First-principles data

When a neutral Ir-on-Ni antisite (5-fold site) in La2Ni3IrGe4 (space group P4mm) (30-atom cell, from the pure elements) is calculated with r2SCAN+rVV10, the ΔEf is -0.27 eV.
We ran r2SCAN meta-GGA on Y2ScGaC2O2 (space group P2/m, No. 10) and found that its average distance between Sc and its 4 nearest neighbours is 2.181 Å and its average distance between Ga and its 4 nearest neighbours is 2.122 Å.
We ran HSE12s on the (100) surface of Zr6PdIn (space group I4/mmm) (6.6 Å film) and found that its DOS within ~0.2 eV of EF is 1.222 states/eV per atom.
When Sr2MgAu (110) (space group P4/mmm, No. 123) (13.4 Å film) is calculated with HSE06 hybrid DFT, the calculated electronic band gap is 0.00 eV.